| formula | space group | system | method | remark | (S²σ/τ)_max at T = 300 K [×10¹⁰ W/(m K² s)] | (S²σ/τ)_max at T = 600 K [×10¹⁰ W/(m K² s)] | (S²σ/τ)_max at T = 900 K [×10¹⁰ W/(m K² s)] |
|---|---|---|---|---|---|---|---|
| Cu1 La1 O8 W2 | P-1 | mobile electrons | r2SCAN + SOC | The undoped crystal's own electrons and holes change the coefficient by 10 μV/K or more up to 10¹⁸ per cm³ at 900 K, and the second set's often at heavier doping and lower temperature too. Those values hang on the gap, and on giving electrons and holes the same relaxation time. r2SCAN usually makes a gap too narrow. HSE06 gives these bands a gap of 2.64 eV | 8.3 | 7.3 | 6.3 |
| Ag1 In1 Te4 Zn2 | I-42m | valence-band holes | r2SCAN + SOC | The undoped crystal's own electrons and holes change the coefficient by 10 μV/K or more up to 10¹⁸ per cm³ at 900 K, and the second set's often at heavier doping and lower temperature too. Those values hang on the gap, and on giving electrons and holes the same relaxation time. r2SCAN usually makes a gap too narrow. HSE06 gives these bands a gap of 1.28 eV | 5.6 | 17 | 32 |
| Na2UW2O10 | P-1 | holes | r2SCAN + SOC | - | 6.0 | 8.7 | 9.2 |
| TaN | P-62m | holes | HSE06 + SOC | - | 0.0013 | 0.00073 | 0.00078 |